{"compound": "HfZrO4 (HZO)", "space_group": "Pc", "system": "chromium incorporated on the hafnium sublattice, polar orthorhombic phase, Hf and Zr in alternate (001) planes, charge 0, spin 1, about C1 symmetry, nucleus: Zr with 7 O at 2.04 to 2.33 Å, 3.34 Å from the atom with the most spin", "method": "PBEsol on HSE06 geometries", "remark": "not checked against measurements", "⁹¹Zr nuclear quadrupole coupling constant (NQCC) [MHz]": 21.9}
{"compound": "monoclinic ZrO2", "space_group": "P21/c", "system": "C on O's site next to Mg on Zr's site, charge +1, spin 1/2, on the O site with 3 Zr at a mean 2.09 Å, about C1 symmetry, nucleus: Zr with 7 O at 2.05 to 2.30 Å, 3.0 Å from the atom with the most spin", "method": "DD-PBE0 on HSE06 geometries", "remark": "this charge is never the stable one", "⁹¹Zr nuclear quadrupole coupling constant (NQCC) [MHz]": -21.5, "Voronoi spin population of the atom [electrons]": 0.023}